- fluorinated α-Al₂O₃(0001), θ(F) = 10.2 nm⁻², ligand transfer F* + Zn(C2H5)2 → C2H5* + ZnF(C2H5), which hands C2H5 to a top Al atom (originally bonded to 2 O and 2 F), 1.37 nm² surface cell: r2SCAN+rVV10 (remark: the starting site has a lower form) Bader atomic charge of the reacting aluminum atom in the transition-state structure 2.54 e, Bader atomic charge of the reacting fluorine atom in the transition-state structure -0.84 e, Bader atomic charge of the reacting zinc atom in the transition-state structure 0.98 e, Bader atomic charge of the reacting carbon atom in the transition-state structure -0.74 e